Simulation summary

InAl3B4As8 (space group Cm), neutral As vacancy (site 1 of 8), 48-atom cell
functional: r2SCAN
near-Fermi-level density of states (DOS, window half-width ≈ 0.4 eV): 0.090 states/eV per atom